Calculated properties

Crystal & Symmetry & Functional & Shear modulus [GPa] & Young's modulus [GPa] & Poisson ratio & Density [g/cm³] & Hydrostatic bulk modulus [GPa] & Universal anisotropy index \\
\hline
NiGa4 & Im-3m & r2SCAN meta-GGA & 42.0 & 109 & 0.30 & 6.64 & 90.8 & 0.00 \\
V2MoAu & P4/mmm & r2SCAN meta-GGA & 87.3 & 226 & 0.30 & 10.9 & 186 & 0.07 \\
KSmHP3O10 & P-1 & r2SCAN meta-GGA & 26.4 & 65.4 & 0.24 & 3.48 & 38.0 & 0.99 \\
PdSb2O6 & P42/mnm & r2SCAN meta-GGA & 81.8 & 215 & 0.32 & 6.89 & 193 & 1.9 \\
SrPdGa2 & Cmcm & r2SCAN meta-GGA & 24.4 & 64.0 & 0.31 & 6.36 & 54.4 & 0.92 \\
Ti3Mn & P4/mmm & r2SCAN meta-GGA & 47.9 & 128 & 0.34 & 5.40 & 129 & 1.0 \\
CuAg8 & I4/mmm & r2SCAN meta-GGA & 31.0 & 84.8 & 0.37 & 10.3 & 107 & 1.5 \\
Ca3La2Ir2 & C2/m & r2SCAN meta-GGA & 19.4 & 49.5 & 0.27 & 6.19 & 34.8 & 0.32 \\